Calculations on the (7 -9 2 13)/(-5 -1 6 17) asymmetric grain boundary (35°) in hcp Ru with RPBE (remark: not checked against measurements) yield a grain boundary energy per unit area of 2 J m-2.
Calculations on inverse perovskite Sc3InN (r2SCAN structure) with HSE06 yield a ballistic conductance per unit area across the (001) plane of 0.395 ×10¹⁵ S/m², a ballistic conductance per unit area across the (110) plane of 0.370 ×10¹⁵ S/m² and a ballistic conductance per unit area across the (111) plane of 0.370 ×10¹⁵ S/m².
With HSE06 on r²SCAN geometries, we obtain for an O atom (neighbours Ga at 1.83 Å (which has 4 O), Zn at 1.93 Å (4 O), Zn at 1.94 Å (4 O); 2.43 Å from the defect) at interstitial H (charge -1; as H on metal; nearest metals Ga at 1.6 Å, In at 2.5 Å, In at 2.5 Å, Zn at 2.6 Å and Ga at 2.6 Å) in a-InGaZnO4 at a low density of 5.53 g/cm³ (remark: such values missed their lab check; a learned potential made the glass; usually not the lowest form at this charge; the sign means little, as η is near 1) a ¹⁷O quadrupolar coupling constant C_Q of -4.59 MHz and an asymmetry parameter η of the electric field gradient tensor of 0.91.
Calculations on NO adsorbed on N/Ti-terminated TiN(100) with rev-vdW-DF2 yield a d_min(N–Ti), adsorbate N to surface Ti of 1.86 Å, a d_min(O–Ti), adsorbate O to surface Ti of 2.01 Å and a d(N–O) in the adsorbate of 1.30 Å.
Calculations on the gas-phase dissociative electron attachment e⁻ + Si(nBu)Cl3 → SiCl3⁻ + nBu with ωB97M-V//ωB97X-D3(BJ) (remark: not checked against measurements) yield a 0 K thermochemical threshold energy of 0.95 eV.
With one-shot HSE06 on r²SCAN+rVV10 orbitals and geometries, we obtain for a free-standing (11-20) film of 10 cation layers cut from wurtzite (P63mc) GaN (with 3 H2O taken up on each face per 29 Å² cell) (remark: not checked against measurements) an E_rel (refs. bulk P63mc WZ and free H2O, 0 K) of -175.7 meV per cation.
Calculations on a Zn atom (neighbours O at 1.95, 2.01, 2.03 and 2.15 Å; nearest metal Zn at 2.79 Å; 3.93 Å from the defect) at interstitial H (charge 0; as H on metal; nearest metals Zn at 1.7 Å, Zn at 1.7 Å, Zn at 2.4 Å, Zn at 2.7 Å and Zn at 2.8 Å) in amorphous In-Zn-O with In:Zn = 1:5 with HSE06 on r²SCAN geometries (remark: a learned potential made the glass; this form is never the stable one in HSE06) yield a local s spin magnetization inside the PAW sphere of -0.002 electrons, a p-projected spin density integrated over the atomic PAW sphere of 0.001 electrons and an on-site d spin population (PAW sphere) of 0.005 electrons.
Calculations on the silicon dangling-bond defect with one germanium, one oxygen and one silicon neighbor close to the interface of SiO2 on Si0.5Ge0.5(001) strained to the silicon lattice constant (0.7 Å into the Si0.5Ge0.5 from interface 2, total charge +1, reaction: among the atoms of Si-H + H on an anion, a step that breaks O-H and forms H-H) with HISS (remark: one path at one site in one model; the H2 is bound to the site; the same calculation in HSE06 missed its lab check) yield a reaction energy (negative = exothermic) of 0.19 eV.
With HISS, we obtain for N on O's site in amorphous In-Ga-Zn oxide (In:Ga:Zn = 2:1:1) (at an O site originally bonded to Zn at 1.91 Å, Zn at 1.95 Å, In at 2.18 Å, In at 2.28 Å, Fermi level at the conduction band minimum, against ½N2 and ½O2) (remark: a learned potential made the glass; not checked against measurements, and a related check on crystals missed; a single hole may be bound too weakly; one site in one model) an E^f (q = 0) of 4.88 eV.
With r²SCAN+rVV10, we obtain for Pca2₁ Hf0.5Zr0.5O2 with 3.12% Ba on cation sites, compensated by vacancies on 1.56% of O sites ((111) film at +2% biaxial strain, one quasi-random Zr16Hf15BaO63 cell, single domain, axis 1 the long one and 3 along the polarization as counted from fluorite) (remark: not checked against measurements) a clamped-film piezoelectric coefficient d33,f along the film normal of -1.75 pm/V.
Calculations on technetium replacing hafnium in m-hafnium oxide (total magnetic moment 1 μB for q = -4 and 0 μB for q = -5) with HISS (remark: one charge is never the lowest (negative U); the host also self-traps holes; such values missed their lab check) yield a vertical emission energy for radiative capture of a hole by the defect in charge state -5 of 5.01 eV.
With HSE06-D3(BJ)//r²SCAN+rVV10, we obtain for the reaction N-H* + HfCp(OMe)3 → N-Hf(C5H5)(OMe)2* + MeOH (HfCp(OMe)3 = (cyclopentadienyl)trimethoxohafnium) on amorphous Si3N4 with 4.3 NH2 and 4.3 NH per nm² (1.16 nm² cell) (remark: r2SCAN+rVV10 missed its lab check on barriers; its edge-sharing tetrahedra may be unusually reactive; one patch of a glass that a learned potential made; the slab has a lower form) an activation barrier relative to the adsorbed state of 0.72 eV and an E_TS relative to the separated reactants of -0.64 eV.
With r2SCAN, we obtain for polar orthorhombic (Pca21) HfO2 with N on 3.12% of the anion sites and compensating vacancies on 1.56% of the O sites (stress-free, Hf32O61N2 cell, single domain, axis 1 the long one and 3 along the polarization as counted from fluorite) (remark: not checked against measurements) a second-order elastic constant C44 of 92 GPa, a second-order elastic constant C55 of 89 GPa and a second-order elastic constant C66 of 127 GPa.
With TASK on r²SCAN geometries, we obtain for crystalline InGaZnO4 (R3m) at a substitutional F doping level of 1.4×10²¹/cm³ (O-site fraction 2.78%) (crystal with Ga and Zn in separate layers, periodic array of neutral dopants, site beside 1 Ga and 3 Zn, at the undoped r2SCAN lattice, site symmetry m, no spin-orbit coupling) (remark: not checked against measurements; another form is close in energy, and other methods may prefer it) a ratio of free-electron concentration to dopant concentration of 1.
Calculations on an excess Ru atom dissolved in methylated organosilicate (SiCOH), one –CH3 per Si (charge +1, Fermi level at mid-gap, mean over cells' lowest sites) with r2SCAN (remark: not checked against measurements; the glass is a bond-switching model) yield an incorporation energy with respect to bulk Ru of 5.05 eV and a solution energy relative to an isolated Ru atom of -1.22 eV.
Calculations on thermal atomic layer deposition of Rh on Rh(211) using [RhCl(PF3)2]2 and SiH4 (doses: 10 Pa for 2 s then 100 Pa for 10 s, with 5 s purges) with a mean-field microkinetic model on RPBE//rev-vdW-DF2 (worse than guessing on published processes) (remark: this model missed its lab check; every site acts as a step edge in the model; some by-products' volatility is assumed; saturation is unsure, as dense layers rebuild the surface; unlimited, CVD-like growth from an endless supply of gas, with solid Rh2Si favoured) yield a net GPC (Rh, 200 °C) of 56 atoms/nm².
With RPBE//rev-vdW-DF2, we obtain for the reaction MoH2(cyclo[CCHCHCHCH])(Cp)* → MoH2(Cp)* + cyclo[CCHCHCHCH]* on Mo(321) (remark: this method puts whole depositions too far uphill) a surface reaction energy ΔE, each adsorbate in its own cell of -0.90 eV.
Calculations on a free-standing (100) film of 8 cation layers cut from tetragonal (P42/nmc) ZrO2 (indexed on a 3.6 × 3.6 × 5.2 Å cell, with 1 × (O added as a peroxide) on each face per 37 Å² cell) with HSE06 on r²SCAN+rVV10 geometries (remark: this method missed its lab check; it may have no barrier to the lower form; only metastable; the k-mesh can miss a band edge) yield a mean bulk-based ionization potential (IP) of the top and bottom surfaces of 7.65 eV.
Calculations on the etch step (*Si)SiBr3 + HBr(g) → *SiH + SiBr4(g) (HBr breaking the last Si-Si back bond; once the site has reacted with 2 HBr) on Si(100)(2×1) with two H atoms per dimer (one on each Si) (1.18 nm² cell) with HSE06-D3(BJ)//r²SCAN+rVV10 with a ωB97M-V cluster correction (remark: r2SCAN+rVV10 missed its lab check on barriers; a lower path may exist) yield an E_a (from the adsorbed state) of 2.15 eV, a TS energy relative to isolated reactants of 1.91 eV and an overall energy barrier (largest increase from any state to a subsequent one, including desorption) of 2.15 eV.
With r²SCAN+rVV10//PBE0-D3(BJ), we obtain for the gas-phase reaction TaF5 → TaF4 + F a ΔH_298K of reaction of 587.8 kJ/mol.
With HSE06 + Boltzmann transport with a constant relaxation time, we obtain for the Y-Zn compound YZn3 [Pnma, orthorhombic] (r2SCAN structure, axes b < a < c) (remark: the same calculation in r2SCAN missed its lab check on Hall coefficients for a constant mean free path) a 295 K ordinary Hall coeff. (low field, B along a, − for electrons, + for holes) of 5.75 ×10⁻¹⁰ m³/C, a weak-field ordinary Hall coefficient at 295 K with the magnetic field along the b axis of 0.422 ×10⁻¹⁰ m³/C, a low-field ordinary Hall coefficient R_H at 295 K for B ∥ c of 4.79 ×10⁻¹⁰ m³/C and an ordinary Hall coefficient R_0 in the weak-field limit at 295 K, averaged over directions (negative for electron-like carriers) of 3.66 ×10⁻¹⁰ m³/C.
With PBE0-D3(BJ)/SMD//B3LYP-D4, we obtain for the aqueous cleavage of the Si-O bond of Si(OH)2-O in the ring Si(OH)2O(Si(OH)2O) (a cluster model of strained SiO2) by water (3 further explicit waters, in pure water, associative path) (remark: this method missed its lab check) a Gibbs free energy barrier at 25 °C (largest rise from the reactants or any preceding minimum) of 19.9 kJ/mol and a lg(k/s⁻¹) per bond from Eyring theory in pure H2O at 25 °C of 9.3.
Calculations on As substituting for Ga at an intrinsic stacking fault (ISF) on (111) in gallium monophosphide [F-43m, cubic] (charge 0) with r²SCAN (VASP) yield a Bader charge of As at the site nearest the fault plane of 0.4 e, a closest arsenic–phosphorus contact at the position nearest the plane of the fault of 2.508 Å, an off-center displacement of As at the site closest to the fault plane of 0.02 Å, a Bader charge on As in the bulk-like region far from the fault of 0.4 e, a d_min(As–P) far from the fault of 2.505 Å and a distance of the As atom from its ideal site in the bulk-like region far from the fault of 0.01 Å.
Calculations on the Cu_Hf defect in ordered Hf0.5Zr0.5O2 [Pc, monoclinic] (net spin 3 μB at charge 0 and 2 μB at charge -1) with HISS (remark: the same atoms are lower as another defect; the spin is unsure; a lower electronic state was found; a real capture probably passes through an excited state; the host also self-traps holes; such barriers missed their lab check, and real ones can be far lower) yield a Marcus activation energy for hole capture by the defect in charge state -1 of 0.02 eV.
With DD-RSH-CAM, we obtain for the C_i defect in c-boron nitride a C–N nearest-neighbour bond length for charge +2 of 1.34 Å, a C–N nearest-neighbour bond length for charge +1 of 1.22 Å, a C–N nearest-neighbour bond length for charge 0 of 1.25 Å, a C–N nearest-neighbour bond length for charge -1 of 1.30 Å and a C–N nearest-neighbour bond length for charge -2 of 1.32 Å.
Calculations on a Ge dangling bond backed by two Ge atoms and one Si atom near the interface of SiO2 on Si0.25Ge0.75(001) at its own lattice constant (0.5 Å into the Si0.25Ge0.75 from interface 2, total charge +1, reaction: Ge-H + H on an anion → bare Ge + H2) with r²SCAN + harmonic transition-state theory (remark: one path at one site in one model; only H's modes are counted; no tunnelling; the same calculation in HSE06 missed its lab check) yield a hydrogen-to-deuterium isotope effect on the forward reaction rate at 125 °C of 3.0, a hydrogen-to-deuterium isotope effect on the forward reaction rate at 400 °C of 2.1, a H/D KIE for the reverse step at 125 °C of 1.8 and a H/D KIE for the reverse step at 400 °C of 1.9.
Calculations on a Ga atom (with a share of the trapped electrons; neighbours O at 1.85, 1.88 and 2.08 Å; nearest metal In at 2.65 Å; 3.49 Å from the defect) at interstitial H (charge -1; as a hydroxyl; nearest metals Ga at 2.4 Å, In at 2.4 Å, Ga at 2.6 Å, Ga at 2.7 Å and Ga at 3.3 Å) in amorphous multicomponent oxide with In, Ga and Zn cations in a mole ratio of 1:4:1 with r2SCAN (remark: a learned potential made the glass; metals trap two of the electrons, and in HSE06 such forms are almost never as stable as charge +1; includes a lasting rearrangement of the glass) yield a change in atomic-sphere s occupancy Δn_s (same atom, with the defect minus without) of 0.13.
With HSE06 on r²SCAN geometries, we obtain for a metal with a share of the trapped electrons at an O vacancy (charge 0) in non-crystalline Ga2O3 (remark: such values missed their lab check; a learned potential made the glass; some sites include a lasting rearrangement of the glass) a ⁷¹Ga nuclear quadrupole coupling constant C_Q (mean absolute value, 33 sites with Ga in that position) of 23.6 MHz, a minimum absolute ⁷¹Ga quadrupolar coupling constant C_Q among 33 sites where that atom is Ga of 11.9 MHz, a largest absolute ⁷¹Ga NQCC (C_Q) across 33 sites where that atom is Ga of 35.1 MHz, a 1σ spread in the absolute ⁷¹Ga quadrupole coupling constant C_Q across 33 sites where the atom is Ga of 6.2 MHz, a size of the quadrupole coupling C_Q of ⁷¹Ga (mean over the 22 sites where it's bonded to 3 O) of 25.4 MHz and a size of the quadrupole coupling C_Q of ⁷¹Ga (mean over the 10 sites where it's bonded to 4 O) of 20.9 MHz.
With ωB97X-D3(BJ), we obtain for gaseous InMe(NHtBu)⁺ (singlet, cation of: (tert-butylamido)(methyl)indium) a ZPE of 4.748 eV.
With HSE06 + Boltzmann transport with a constant relaxation time, we obtain for fluorite-type NbH2 [Fm-3m] (r2SCAN structure) (remark: the same calculation in r2SCAN missed its lab check on Hall coefficients for a constant mean free path) an ordinary R_H (295 K, B → 0) of -1.59 ×10⁻¹⁰ m³/C.
With r²SCAN + T-matrix, we obtain for the Pb_Si defect in zinc-blende carborundum (neutral) (remark: not checked against measurements) a frequency of resonant phonon scattering of 3.4 THz.
Calculations on nitrogen incorporated in place of oxygen in an amorphous Ga-Zn-O network (Ga-to-Zn ratio of 1 to 5) (at an O site originally bonded to Ga at 1.82 Å, Zn at 1.96 Å, Zn at 2.02 Å, Zn at 2.38 Å) with HSE06 (relaxed in HSE06) (remark: a learned potential made the glass; not checked against measurements, and a related check on crystals missed; one site in one model) yield a correlation energy U of 0.27 eV.